DFT results

r2SCAN gives CrNi5P in P4/mmm a lattice constant a of 3.571 Å and a lattice constant c of 6.213 Å. HSE06 gives aluminum at the indium position (Al_In) in monoclinic indium orthoniobate (25% Al-doped) a lattice constant a of 4.743 Å, a lattice constant b of 5.722 Å, a lattice constant c of 5.080 Å, a mean distance from the doped site to its 6 nearest neighbours of 1.984 Å and a change in volume per atom of -4.332 %.